DFT results

chromium antimony triselenide (CrSbSe3) (P2_1/m, #11) was studied in r2SCAN+rVV10 shifted to the HSE06 gap, where its RI at 589 nm (close to the ab-plane normal) equals 3.69, its n (E ∥ b, λ = 589 nm) equals 3.96 and its refractive index at 589 nm in a direction 7° from the a axis equals 4.16.